Calculated properties

| Formula | System | Functional | Pd–O nearest-neighbour bond length for charge 0 [Å] | Displacement of Pd from the lattice site in charge state 0 [Å] | Pd–O nearest-neighbour bond length for charge -1 [Å] | Displacement of Pd from the lattice site in charge state -1 [Å] | Pd–O nearest-neighbour bond length for charge -2 [Å] | Displacement of Pd from the lattice site in charge state -2 [Å] |
|---|---|---|---|---|---|---|---|---|
| hexagonal GeO2 | substitutional Pd on the Ge site | r2SCAN meta-GGA | 1.91 | 0.17 | 1.96 | 0.66 | 2.00 | 0.10 |